Simulation summary

formula; symmetry; method; density of states at the Fermi level [per eV per atom]
Rh3Pd2Pt4; C2/m; r²SCAN; 1.15
Fe5Co3; Pmmm; r²SCAN; 0.29
La5SnBi4; I4/m; r²SCAN+rVV10; 0.49
tetragonal CrCo2Zn2; I4/mmm, tetragonal; r²SCAN; 0.40